{"compound": "Mn₂Sb₂O₇", "space_group": "Fd3̄m, No. 227", "system": "S-for-O substitution (S_O) (4-fold site), 1-in-28 replacement", "method": "PBEsol", "remark": "not the ground state; doubtful: the moment doesn't fit the electron count, so bands are partly filled on this k-mesh", "density of states N(E) averaged over approximately E_F ± 0.4 eV [states/eV per atom]": 0.143, "spin polarization P close to the Fermi level [%]": 86.41, "net spin magnetisation per cell [μB]": 39.67, "largest atomic spin magnetic moment [μB]": 4.343}
{"compound": "Rh₁₄CuAl", "space_group": "P4/mmm, No. 123", "method": "AM05", "density of states N(E) averaged over approximately E_F ± 0.4 eV [states/eV per atom]": 1.321}
{"compound": "BaSr₂Ca₃", "space_group": "P4/mmm, No. 123", "method": "HSEsol", "density of states N(E) averaged over approximately E_F ± 0.4 eV [states/eV per atom]": 1.212}
{"compound": "ZrFe₄Au", "space_group": "F4̄3m, No. 216", "system": "Al-for-Fe substitution (Al_Fe), 1-in-16 replacement", "method": "PBEsol", "density of states N(E) averaged over approximately E_F ± 0.4 eV [states/eV per atom]": 0.891, "spin polarization P close to the Fermi level [%]": -31.82, "net spin magnetisation per cell [μB]": 26.79, "largest atomic spin magnetic moment [μB]": 1.983}
{"compound": "TaNbMo₂", "space_group": "P4/mmm, No. 123", "method": "optB88-vdW", "density of states N(E) averaged over approximately E_F ± 0.4 eV [states/eV per atom]": 0.711}
{"compound": "Mn₂PtNi₉", "space_group": "Cmmm, No. 65", "system": "neutral Pt-on-Ni antisite defect (Pt_Ni) (site 4 of 4), 24-atom supercell", "method": "TM", "density of states N(E) averaged over approximately E_F ± 0.4 eV [states/eV per atom]": 1.061, "spin polarization P close to the Fermi level [%]": -28.91, "net spin magnetisation per cell [μB]": 25.79, "largest atomic spin magnetic moment [μB]": 3.430}
{"compound": "Si₃C", "space_group": "P6̄m2, No. 187", "system": "O-for-C substitution (O_C), 1-in-8 replacement", "method": "HSE06", "density of states N(E) averaged over approximately E_F ± 0.4 eV [states/eV per atom]": 0.062}
{"compound": "TiMo2TaSi4", "space_group": "Pmm2", "method": "PBEsol", "density of states N(E) averaged over approximately E_F ± 0.4 eV [states/eV per atom]": 0.480}